Simulation summary

| Compound | Symmetry | System | Functional | Maximum PF/τ at 300 K with a Seebeck coefficient of at least 100 μV/K in magnitude [×10¹⁰ W/(m K² s)] |
|---|---|---|---|---|
| Al2WO6 | P-31m, No. 162 | p-type transport | r²SCAN+SOC | 8.8 |